DFT results

| Crystal | Space group | System | Theory | Result |
|---|---|---|---|---|
| Li₅Si₂B₁₂ | P1̄ | - | r²SCAN | shear modulus 63 GPa; Young's modulus 156 GPa |
| tellurium monoxide | P4₂/mmc | - | HSE | energy of formation 0.0 eV per atom |
| Bi₆PbO₁₂ | P1̄ | (1̄11) face | r²SCAN | ionization potential 5.0 eV |
| BaSbAs | Pm | - | r²SCAN+rVV10 | density 5.75 g/cm³; energy above competing phases 47 meV/atom; cohesive energy 3.59 eV/atom; states at Fermi level 0.11 per eV per atom |